{"formula": "A15 Mo₃Si", "xc": "PBE+rVV10L", "remark": "doubtful", "DOS near EF (about ±0.2 eV) [states/eV per atom]": 0.502}
{"formula": "RhAl3", "sg": "Pm-3m", "xc": "DFT-PBE", "DOS near EF (about ±0.2 eV) [states/eV per atom]": 0.328, "average electron speed at the Fermi level [10⁵ m/s]": 5.920, "Voigt–Reuss–Hill shear modulus [GPa]": 44.27, "Hill-averaged Young's modulus [GPa]": 119.9, "c11 [GPa]": 202.9, "c12 [GPa]": 103.9}
{"formula": "Ru₂CuNi intermetallic", "sg": "P3m1", "xc": "MACE-MPA-0 (machine-learned potential)", "remark": "without LO-TO splitting", "highest Γ-point phonon frequency [cm^-1]": 232}
{"formula": "Föppl-structure LiO", "case": "1.5 GPa", "xc": "DFT-PBEsol", "volume change [%]": -1.856}
{"formula": "PbTiO3", "sg": "P4mm", "case": "at 8 GPa", "xc": "DFT (LDA)", "calculated Eg [eV]": 1.52}
{"formula": "face-centered cubic Pt", "case": "-2.4% [110] uniaxial strain, lateral dimensions fixed", "measured": "unstrained Pt (Fm-3m): electron–phonon coupling constant 0.6 (empirical, from tunnelling, Tc and specific heat)", "xc": "DFT-r2SCAN", "electron-phonon mass enhancement parameter λ": 0.632, "300 K electron mean free path [nm]": 5.818}
{"formula": "rhombohedral Sb", "sg": "R3̄m", "case": "-1% (0001) biaxial strain", "xc": "DFT-PBE", "remark": "doubtful", "DOS near EF (about ±0.2 eV) [states/eV per atom]": 0.075}
{"formula": "zinc-blende LiI", "sg": "F-43m", "measured": "LiI (rock salt, Fm-3m): band gap 6.1 eV (mostly low-temperature values)", "xc": "PBE+D3(BJ)", "calculated Eg [eV]": 4.48}